Hf3NiP (Cmcm, no. 63) by LDA (remark: doubtful: it includes the strain energy of another functional's geometry) -> enthalpy of formation -0.70 eV atom⁻¹